{"compound": "Ga3NAs2 (11-20) surface", "space_group": "P3m1", "system": "3.7 Å thin film", "method": "GGA-PBE", "surface energy [J/m2]": 0.2}
{"compound": "TaMoCo6", "space_group": "P-6m2", "system": "neutral Co vacancy (site 2 of 2), 24-atom cell", "method": "GGA-PBEsol", "mean outward shift of the defect site's first shell of neighbours [Å]": -0.015, "largest shift of a host atom [Å]": 0.105}
{"compound": "ordered ZnS0.5Se0.5 (11-20) surface", "space_group": "R3m", "system": "7.8 Å thin film", "method": "DFT-LDA", "remark": "doubtful: it includes the strain energy of another functional's geometry", "surface energy [J/m2]": 0.6}
{"compound": "HfSn2GeSi2N8", "space_group": "Pm", "method": "MACE-MPA-0 (machine-learned potential)", "energy of formation [eV/atom]": -0.5}
{"compound": "SrHBr", "space_group": "P4/nmm", "system": "Cl on the Br site, 1/16 substitution", "method": "PET-OMat-S (machine-learned potential)", "substitution energy [eV]": -0.5}
{"compound": "YBiTe3", "space_group": "R3m", "system": "freestanding sheet, 2-layer slab", "method": "PBE+D3(BJ)", "cleavage energy [J/m2]": 0.6}
{"compound": "Mg2Hg", "space_group": "Pnma", "system": "(100) surface, 9.2 Å film", "method": "DFT-LDA", "density of states within about 0.2 eV of the Fermi level [states/eV per atom]": 0.298}
{"compound": "YRu2P2", "space_group": "I4/mmm", "method": "GGA-PBEsol", "lattice constant a [Å]": 4.008, "lattice constant c [Å]": 9.494, "density [g/cm³]": 7.687, "mean distance to the nearest neighbour [Å]": 2.478, "shortest distance between two atoms [Å]": 2.330}